First-principles data

Within r²SCAN+DMFT at 600 K with a fixed double counting, Fe3Pt4Al (space group Pmmm) is found to have a magnetic-ion share of the DMFT DOS at the gap edge where that share is smaller (0 if gapless or if a wide band sets the gap) of 0.00 %. Mg2InPN4 (space group Pmn21) was studied in r²SCAN, where its D_calc equals 4.37 g/cm3, its formation energy with respect to competing phases equals 8 meV/atom and its cohesive energy (E_coh) equals 4.41 eV per atom. orthorhombic MgSnN2 was studied in r²SCAN, where its −ΔE_rxn for O2 uptake equals 7.89 eV per molecule and its first-step O2 uptake by mass equals 9.4 %. Within r²SCAN+rVV10, Ag2MgGeS4 (space group I-4) is found to have a magnetization M of 0.00 Bohr magnetons per atom. Li8Fe4O11 (space group P1) was studied in r²SCAN+U, where its B_0 equals 99 GPa. Within r²SCAN, TmPd5As (space group P4/mmm) is found to have a D_calc of 11.11 g/cm3, a formation energy with respect to competing phases of -56 meV/atom and a DOS at E_F of 0.25 per eV per atom. SrP (space group P-62m) was studied in r²SCAN+rVV10, where its ΔH_f equals -1.25 eV per atom. The (001) surface of NaSrPS4 (space group P21/m) was studied in r²SCAN+rVV10, where its E_vac − E_VBM equals 5.25 eV.